{"formula": "Sr₃Zn₄", "sg": "Cmcm, orthorhombic", "xc": "r2SCAN", "unscreened Drude plasma energy [eV]": 2.98, "lowest unscreened intraband plasma energy over electric-field directions [eV]": 1.60, "first (lowest) plasmon energy [eV]": 10.17, "plasmonic figure of merit −ε′/ε″ at 633 nm": 0.71, "solar absorptance αs (opaque) [%]": 35, "T_vis of a 10 nm film [%]": 36}